Simulation summary

1. trigonal Mn<sub>4</sub>Fe<sub>2</sub>Ga<sub>3</sub> (space group P-3m1), u: 3.0, j: 0.3, double counting: fixed, bands: r2scan, kelvin: 600, wavelength: 5000: r²SCAN+DMFT at 600 K with U = 3 eV, J = 0.3 eV and a fixed double counting energy gap of the paramagnetic phase in the DMFT optical-response calculation 0.0 eV, reflectivity at 5000 nm (DMFT) 86 %, absorption coefficient at a wavelength of 5000 nm from dynamical mean-field theory 31.3 per μm, ∫σ<sub>DMFT</sub>(ω)dω/∫σ<sub>band</sub>(ω)dω for ħω below 0.5 eV 96 %, fraction of incident solar energy absorbed by the flat metal surface in DMFT 39.9 %, T<sub>vis</sub> of a 10 nm metal film from DMFT 22 %
2. tetragonal Fe<sub>5</sub>Ga<sub>3</sub>Ge<sub>2</sub> (space group P4/mmm), double counting: fixed, bands: r2scan, kelvin: 600, wavelength: 5000: r²SCAN+DMFT at 600 K with a fixed double counting energy gap of the paramagnetic phase in the DMFT optical-response calculation 0.0 eV, reflectivity at 5000 nm (DMFT) 83 %, absorption coefficient at a wavelength of 5000 nm from dynamical mean-field theory 26.8 per μm, ∫σ<sub>DMFT</sub>(ω)dω/∫σ<sub>band</sub>(ω)dω for ħω below 0.5 eV 53 %, DMFT solar absorptance of a flat surface 41.4 %, T<sub>vis</sub> of a 10 nm metal film from DMFT 22 %
3. hexagonal MnOs (space group P-6m2), j: 1.2, double counting: fixed, bands: r2scan, kelvin: 600, wavelength: 5000: r²SCAN+DMFT at 600 K with J = 1.2 eV and a fixed double counting energy gap of the paramagnetic phase in the DMFT optical-response calculation 0.0 eV, reflectivity at 5000 nm (DMFT) 89 %, absorption coefficient at a wavelength of 5000 nm from dynamical mean-field theory 42.2 per μm, ∫σ<sub>DMFT</sub>(ω)dω/∫σ<sub>band</sub>(ω)dω for ħω below 0.5 eV 73 %, fraction of incident solar energy absorbed by the flat metal surface in DMFT 33 %, T<sub>vis</sub> of a 10 nm metal film from DMFT 15 %
4. tetragonal Sc<sub>4</sub>TiN<sub>5</sub> (space group I4/m), double counting: following, bands: r2scan, kelvin: 600, wavelength: 5000: r²SCAN+DMFT at 600 K with no U on the anions energy gap of the paramagnetic phase in the DMFT optical-response calculation 0.0 eV, reflectivity at 5000 nm (DMFT) 94 %, absorption coefficient at a wavelength of 5000 nm from dynamical mean-field theory 40.7 per μm, ∫σ<sub>DMFT</sub>(ω)dω/∫σ<sub>band</sub>(ω)dω for ħω below 0.5 eV 102 %, DMFT solar absorptance of a flat surface 60.3 %, T<sub>vis</sub> of a 10 nm metal film from DMFT 74 %
5. ZrMn6Ga2Sn4 (space group P6/mmm), double counting: fixed, bands: r2scan, kelvin: 600, wavelength: 5000: r²SCAN+DMFT at 600 K with a fixed double counting energy gap of the paramagnetic phase in the DMFT optical-response calculation 0.0 eV, reflectivity at 5000 nm (DMFT) 78 %, absorption coefficient at a wavelength of 5000 nm from dynamical mean-field theory 20.1 per μm, ∫σ<sub>DMFT</sub>(ω)dω/∫σ<sub>band</sub>(ω)dω for ħω below 0.5 eV 63 %, DMFT solar absorptance of a flat surface 42.6 %, T<sub>vis</sub> of a 10 nm metal film from DMFT 19 %
6. Fe7O4(PO4)4 (space group P-1), u: 5.5, double counting: following, bands: pbesol, kelvin: 600, wavelength: 633: PBEsol+DMFT at 600 K with U = 5.5 eV and no U on the anions (remark: with a gap that is probably too wide) energy gap of the paramagnetic phase in the DMFT optical-response calculation 2.3 eV, reflectivity at 633 nm (DMFT) 10 %, absorption coefficient at a wavelength of 633 nm from dynamical mean-field theory 0.0 per μm, DMFT absorption onset (α = 5 μm⁻¹) in the insulating state 3.5 eV, fraction of incident solar energy absorbed by the 200 nm insulating layer in DMFT 10 %
7. monoclinic MgTi<sub>4</sub>N<sub>5</sub> (space group C2/m), double counting: following, bands: r2scan, kelvin: 600, wavelength: 633: r²SCAN+DMFT at 600 K with no U on the anions energy gap of the paramagnetic phase in the DMFT optical-response calculation 0.0 eV, reflectivity at 633 nm (DMFT) 43 %, absorption coefficient at a wavelength of 633 nm from dynamical mean-field theory 31.9 per μm, ∫σ<sub>DMFT</sub>(ω)dω/∫σ<sub>band</sub>(ω)dω for ħω below 0.5 eV 91 %, fraction of incident solar energy absorbed by the flat metal surface in DMFT 45 %, daylight transmittance at a film thickness of 10 nm from dynamical mean-field theory 74.2 %
8. orthorhombic Ni<sub>2</sub>MnIrO<sub>8</sub> (space group Cmmm), double counting: following, kelvin: 600, wavelength: 248: r²SCAN+DMFT at 600 K with no U on the anions energy gap of the paramagnetic phase in the DMFT optical-response calculation 0.0 eV, reflectivity at 248 nm (DMFT) 27 %, absorption coefficient at a wavelength of 248 nm from dynamical mean-field theory 69.9 per μm, fraction of incident solar energy absorbed by the flat metal surface in DMFT 53 %, T<sub>vis</sub> of a 10 nm metal film from DMFT 36 %